Computed values

According to HISS, Nb3Mn2Ag [P4/mmm] has a theoretical energy band gap of 0.00 eV.
According to HSE06, PtSiS [#29] has a theoretical energy band gap of 1.80 eV.
According to PBEsol, GaAl₅SbAs₅ [#156] has a theoretical energy band gap of 0.16 eV.
According to optB88-vdW, Ti4Ga2CN [P-3m1] has a theoretical energy band gap of 0.00 eV.